Simulation summary

Q: What does HSE06 on r2SCAN geometries give for a Zn atom (bonded to 4 O; 2.89 Å from the defect) at an O vacancy with one H 2.5 Å away (charge -1; as H on metal; the missing O was bonded to 3 In; the metals nearest to the vacant site are In at 1.9 Å, In at 2.2 Å, In at 2.4 Å, In at 2.5 Å and Ga at 3.6 Å) in amorphous indium gallium zinc oxide with an atomic ratio of In:Ga:Zn = 5:1:6 (remark: such values missed their lab check; a learned potential made the glass; it may ionize in a larger cell; metals trap two of the electrons, and in HSE06 such forms are almost never as stable as charge +1; includes a lasting rearrangement of the glass)?
A: The quadrupole coupling C_Q of ⁶⁷Zn is -10.7 MHz.

Task: estimate the DFT (r2SCAN) result for a Zn atom (bonded to 4 O; 3.39 Å from the defect) (the higher in coupling of 2 such) at an O vacancy holding one H (charge -1; as H on metal; the missing O was bonded to 1 Ga and 2 Zn; nearest metals Ga at 1.8 Å, Zn at 1.9 Å, Zn at 2.5 Å, Ga at 2.9 Å and Zn at 3.4 Å) in amorphous indium gallium zinc oxide with an atomic ratio of In:Ga:Zn = 1:3:6 (remark: such values missed their lab check; a learned potential made the glass; it may ionize in a larger cell; metals trap two of the electrons, and in HSE06 such forms are almost never as stable as charge +1).
Answer: quadrupole coupling C_Q of ⁶⁷Zn 19.9 MHz and field-gradient asymmetry η 0.66

Task: estimate the HSE06 on r2SCAN geometries result for a Zn atom (bonded to 4 O at 1.95 to 1.99 Å) (the lower in coupling of 2 such) in non-crystalline Ga-Zn oxide of metal composition Ga:Zn = 1:5 (quenched, defect-free, sample ID 7) (remark: such values missed their lab check; a learned potential made the glass).
Answer: quadrupole coupling C_Q of ⁶⁷Zn 13.4 MHz

Q: What does HSE06 on r2SCAN geometries give for a Zn atom (bonded to 4 O; 3.78 Å from the defect) at an O vacancy holding one H (charge +1; as H on metal; the missing O was bonded to 2 Ga and 1 Zn; nearest metals Ga at 1.8 Å, Zn at 2.0 Å, Ga at 3.1 Å, Ga at 3.5 Å and Zn at 3.6 Å) in non-crystalline Ga-Zn oxide of metal composition Ga:Zn = 1:1 (remark: such values missed their lab check; a learned potential made the glass)?
A: The quadrupole coupling C_Q of ⁶⁷Zn is 17.9 MHz.

Task: estimate the LAK on r2SCAN geometries result for a Zn atom (bonded to 5 O; 3.16 Å from the defect) at an O vacancy holding one H (charge +1; as H on metal; the missing O was bonded to 2 In and 1 Zn; nearest metals Zn at 1.9 Å, In at 2.2 Å, In at 2.5 Å, Zn at 3.2 Å and In at 3.2 Å) in non-crystalline In-Zn oxide of metal composition In:Zn = 5:1 (remark: such values missed their lab check; a learned potential made the glass).
Answer: quadrupole coupling C_Q of ⁶⁷Zn -12.8 MHz

Q: What does LAK on r2SCAN geometries give for a Zn atom (bonded to 4 O; 3.28 Å from the defect) at interstitial H (charge -1; as H on metal; nearest metals In at 1.8 Å, Ga at 2.2 Å, Ga at 2.5 Å, Ga at 2.7 Å and In at 2.8 Å) in amorphous In-Ga-Zn oxide (In:Ga:Zn = 1:4:1) (remark: such values missed their lab check; a learned potential made the glass; usually not the lowest form at this charge; includes a lasting rearrangement of the glass)?
A: The quadrupole coupling C_Q of ⁶⁷Zn is -18.5 MHz.

Task: estimate the DFT (r2SCAN) result for a Zn atom (with a share of the trapped electrons; neighbours O at 1.98, 2.02 and 2.09 Å; nearest metal Ga at 2.37 Å; 3.27 Å from the defect) at interstitial H (charge -1; as a hydroxyl; nearest metals Ga at 2.4 Å, Ga at 2.4 Å, Ga at 2.6 Å, Ga at 2.9 Å and Ga at 3.0 Å) in amorphous Ga-Zn oxide (Ga:Zn = 2:1) (remark: such values missed their lab check; a learned potential made the glass; metals trap two of the electrons; includes a lasting rearrangement of the glass).
Answer: quadrupole coupling C_Q of ⁶⁷Zn -21.4 MHz and field-gradient asymmetry η 0.61

Task: estimate the DFT (r2SCAN) result for a Zn atom (bonded to 5 O at 1.97 to 2.33 Å) in amorphous indium gallium zinc oxide with an atomic ratio of In:Ga:Zn = 2:1:3 (quenched, defect-free, sample ID 7) (remark: such values missed their lab check; a learned potential made the glass).
Answer: quadrupole coupling C_Q of ⁶⁷Zn 6.2 MHz and field-gradient asymmetry η 0.81